Simulation summary

G0W0@ωB97X-D3(BJ)//ωB97X-D3(BJ) gives gaseous In(OiPr)3 (name: triisopropoxoindium) (remark: not checked against measurements) a binding energy of occupied level 8 (counted from the highest, with levels of like energy grouped) of 13.2 eV, a binding energy of occupied level 9 (counted from the highest, with levels of like energy grouped) of 13.8 eV, a binding energy of occupied level 10 (counted from the highest, with levels of like energy grouped) of 14.1 eV, a binding energy of occupied level 11 (counted from the highest, with levels of like energy grouped) of 14.7 eV, a binding energy of occupied level 12 (counted from the highest, with levels of like energy grouped) of 15.2 eV and a binding energy of occupied level 13 (counted from the highest, with levels of like energy grouped) of 16.0 eV.
G0W0@ωB97X-D3(BJ)//ωB97X-D3(BJ) gives gaseous AlMe2(SH) (name: dimethyl(sulfanyl)aluminium) (remark: not checked against measurements) a binding energy of occupied level 8 (counted from the highest, with levels of like energy grouped) of 22.1 eV and a binding energy of occupied level 9 (counted from the highest, with levels of like energy grouped) of 22.1 eV.
G0W0@ωB97X-D3(BJ)//ωB97X-D3(BJ) predicts that gaseous SeH(vinyl) (name: hydrido(vinyl)selenium) (remark: not checked against measurements) has a binding energy of occupied level 8 (counted from the highest, with levels of like energy grouped) of 22.3 eV and a binding energy of occupied level 9 (counted from the highest, with levels of like energy grouped) of 25.1 eV.
G0W0@ωB97X-D3(BJ)//ωB97X-D3(BJ) gives gaseous SbCl2(NHtBu) (name: (tert-butylamido)dichloroantimony) (remark: not checked against measurements) a binding energy of occupied level 8 (counted from the highest, with levels of like energy grouped) of 12.6 eV, a binding energy of occupied level 9 (counted from the highest, with levels of like energy grouped) of 13.0 eV, a binding energy of occupied level 10 (counted from the highest, with levels of like energy grouped) of 13.4 eV, a binding energy of occupied level 11 (counted from the highest, with levels of like energy grouped) of 13.5 eV, a binding energy of occupied level 12 (counted from the highest, with levels of like energy grouped) of 13.8 eV and a binding energy of occupied level 13 (counted from the highest, with levels of like energy grouped) of 14.2 eV.
G0W0@ωB97X-D3(BJ)//ωB97X-D3(BJ) gives gaseous GeFCl (name: chlorofluorogermylene) (remark: not checked against measurements) a binding energy of occupied level 8 (counted from the highest, with levels of like energy grouped) of 25.0 eV and a binding energy of occupied level 9 (counted from the highest, with levels of like energy grouped) of 36.0 eV.
G0W0@ωB97X-D3(BJ)//ωB97X-D3(BJ) predicts that gaseous ZnH(OiPr) (name: hydrido(isopropoxo)zinc) (remark: not checked against measurements) has a binding energy of occupied level 8 (counted from the highest, with levels of like energy grouped) of 15.1 eV, a binding energy of occupied level 9 (counted from the highest, with levels of like energy grouped) of 15.9 eV, a binding energy of occupied level 10 (counted from the highest, with levels of like energy grouped) of 17.4 eV, a binding energy of occupied level 11 (counted from the highest, with levels of like energy grouped) of 17.5 eV, a binding energy of occupied level 12 (counted from the highest, with levels of like energy grouped) of 19.4 eV and a binding energy of occupied level 13 (counted from the highest, with levels of like energy grouped) of 22.5 eV.
G0W0@ωB97X-D3(BJ)//ωB97X-D3(BJ) predicts that gaseous In(hfac) (name: (hexafluoroacetylacetonato)indium) (remark: not checked against measurements) has a binding energy of occupied level 8 (counted from the highest, with levels of like energy grouped) of 15.4 eV, a binding energy of occupied level 9 (counted from the highest, with levels of like energy grouped) of 15.9 eV, a binding energy of occupied level 10 (counted from the highest, with levels of like energy grouped) of 16.0 eV, a binding energy of occupied level 11 (counted from the highest, with levels of like energy grouped) of 16.5 eV, a binding energy of occupied level 12 (counted from the highest, with levels of like energy grouped) of 16.9 eV and a binding energy of occupied level 13 (counted from the highest, with levels of like energy grouped) of 16.9 eV.
G0W0@ωB97X-D3(BJ)//ωB97X-D3(BJ) predicts that gaseous Te(OH)(OiPr) (name: hydroxo(isopropoxo)tellurium) (remark: not checked against measurements) has a binding energy of occupied level 8 (counted from the highest, with levels of like energy grouped) of 13.5 eV, a binding energy of occupied level 9 (counted from the highest, with levels of like energy grouped) of 13.8 eV, a binding energy of occupied level 10 (counted from the highest, with levels of like energy grouped) of 15.0 eV, a binding energy of occupied level 11 (counted from the highest, with levels of like energy grouped) of 15.2 eV, a binding energy of occupied level 12 (counted from the highest, with levels of like energy grouped) of 15.8 eV and a binding energy of occupied level 13 (counted from the highest, with levels of like energy grouped) of 16.8 eV.
G0W0@ωB97X-D3(BJ)//ωB97X-D3(BJ) predicts that gaseous InHCl2 (name: dichlorohydridoindium) (remark: not checked against measurements) has a binding energy of occupied level 8 (counted from the highest, with levels of like energy grouped) of 24.7 eV, a binding energy of occupied level 9 (counted from the highest, with levels of like energy grouped) of 26.1 eV and a binding energy of occupied level 10 (counted from the highest, with levels of like energy grouped) of 26.3 eV.
G0W0@ωB97X-D3(BJ)//ωB97X-D3(BJ) gives gaseous ZnH(OSiMe3) (name: hydrido(trimethylsiloxo)zinc) (remark: not checked against measurements) a binding energy of occupied level 8 (counted from the highest, with levels of like energy grouped) of 14.3 eV, a binding energy of occupied level 9 (counted from the highest, with levels of like energy grouped) of 14.4 eV, a binding energy of occupied level 10 (counted from the highest, with levels of like energy grouped) of 15.5 eV, a binding energy of occupied level 11 (counted from the highest, with levels of like energy grouped) of 17.7 eV, a binding energy of occupied level 12 (counted from the highest, with levels of like energy grouped) of 18.1 eV and a binding energy of occupied level 13 (counted from the highest, with levels of like energy grouped) of 21.9 eV.
G0W0@ωB97X-D3(BJ)//ωB97X-D3(BJ) gives gaseous SnMe3(dmp) (name: (3-dimethylaminopropyl)trimethyltin) (remark: not checked against measurements) a binding energy of occupied level 8 (counted from the highest, with levels of like energy grouped) of 13.7 eV, a binding energy of occupied level 9 (counted from the highest, with levels of like energy grouped) of 14.2 eV, a binding energy of occupied level 10 (counted from the highest, with levels of like energy grouped) of 14.7 eV, a binding energy of occupied level 11 (counted from the highest, with levels of like energy grouped) of 14.8 eV, a binding energy of occupied level 12 (counted from the highest, with levels of like energy grouped) of 15.6 eV and a binding energy of occupied level 13 (counted from the highest, with levels of like energy grouped) of 16.4 eV.
G0W0@ωB97X-D3(BJ)//ωB97X-D3(BJ) predicts that gaseous GaH2(NEtMe) (name: (ethylmethylamido)dihydridogallium) (remark: not checked against measurements) has a binding energy of occupied level 8 (counted from the highest, with levels of like energy grouped) of 14.8 eV, a binding energy of occupied level 9 (counted from the highest, with levels of like energy grouped) of 15.7 eV, a binding energy of occupied level 10 (counted from the highest, with levels of like energy grouped) of 16.6 eV, a binding energy of occupied level 11 (counted from the highest, with levels of like energy grouped) of 19.3 eV, a binding energy of occupied level 12 (counted from the highest, with levels of like energy grouped) of 21.7 eV and a binding energy of occupied level 13 (counted from the highest, with levels of like energy grouped) of 23.8 eV.
G0W0@ωB97X-D3(BJ)//ωB97X-D3(BJ) gives gaseous TeO2Br2 (name: dibromodioxotellurium) (remark: not checked against measurements) a binding energy of occupied level 8 (counted from the highest, with levels of like energy grouped) of 14.4 eV, a binding energy of occupied level 9 (counted from the highest, with levels of like energy grouped) of 15.0 eV, a binding energy of occupied level 10 (counted from the highest, with levels of like energy grouped) of 15.5 eV, a binding energy of occupied level 11 (counted from the highest, with levels of like energy grouped) of 19.9 eV, a binding energy of occupied level 12 (counted from the highest, with levels of like energy grouped) of 25.6 eV and a binding energy of occupied level 13 (counted from the highest, with levels of like energy grouped) of 26.1 eV.
G0W0@ωB97X-D3(BJ)//ωB97X-D3(BJ) gives gaseous Ga(NH2)3 (name: triamidogallium) (remark: not checked against measurements) a binding energy of occupied level 8 (counted from the highest, with levels of like energy grouped) of 25.8 eV, a binding energy of occupied level 9 (counted from the highest, with levels of like energy grouped) of 26.6 eV and a binding energy of occupied level 10 (counted from the highest, with levels of like energy grouped) of 26.7 eV.
G0W0@ωB97X-D3(BJ)//ωB97X-D3(BJ) gives gaseous AlH2(CF3) (name: dihydrido(trifluoromethyl)aluminium) (remark: not checked against measurements) a binding energy of occupied level 8 (counted from the highest, with levels of like energy grouped) of 19.6 eV, a binding energy of occupied level 9 (counted from the highest, with levels of like energy grouped) of 23.1 eV, a binding energy of occupied level 10 (counted from the highest, with levels of like energy grouped) of 37.6 eV and a binding energy of occupied level 11 (counted from the highest, with levels of like energy grouped) of 40.3 eV.
G0W0@ωB97X-D3(BJ)//ωB97X-D3(BJ) predicts that gaseous In(NCO)3 (name: tris(isocyanato)indium) (remark: not checked against measurements) has a binding energy of occupied level 8 (counted from the highest, with levels of like energy grouped) of 18.8 eV, a binding energy of occupied level 9 (counted from the highest, with levels of like energy grouped) of 26.5 eV, a binding energy of occupied level 10 (counted from the highest, with levels of like energy grouped) of 29.1 eV and a binding energy of occupied level 11 (counted from the highest, with levels of like energy grouped) of 34.2 eV.
G0W0@ωB97X-D3(BJ)//ωB97X-D3(BJ) gives gaseous AlMe3(CO) (name: carbonyltrimethylaluminium) (remark: not checked against measurements) a binding energy of occupied level 8 (counted from the highest, with levels of like energy grouped) of 21.5 eV and a binding energy of occupied level 9 (counted from the highest, with levels of like energy grouped) of 37.1 eV.
G0W0@ωB97X-D3(BJ)//ωB97X-D3(BJ) predicts that gaseous GaH2Cl (name: chlorodihydridogallium) (remark: not checked against measurements) has a binding energy of occupied level 8 (counted from the highest, with levels of like energy grouped) of 27.4 eV.